Calculated properties

Sn₂ReMoS₈ (tin rhenium molybdenum sulfide) in #156 was studied in rVV10, where its density of states within about 0.4 eV of the Fermi level equals 0.252 states/eV per atom.